Calculations on rhombohedral Ga2Cr3O8 [R-3m] with r²SCAN+U yield a net magnetization of 0.62 Bohr magnetons per atom. Calculations on NiFeBO4 [Pnma] with DFT (r2SCAN) yield a net magnetization of 0.00 Bohr magnetons per atom. Calculations on monoclinic K2VF5·H2O [C2/c] with r²SCAN+U (remark: the magnetic order is undecided) yield a net magnetization of 0.18 Bohr magnetons per atom. With DFT (PBE), we obtain for tetragonal Pu3Ru2Tl [P4/mmm] a net magnetization of 1.46 Bohr magnetons per atom.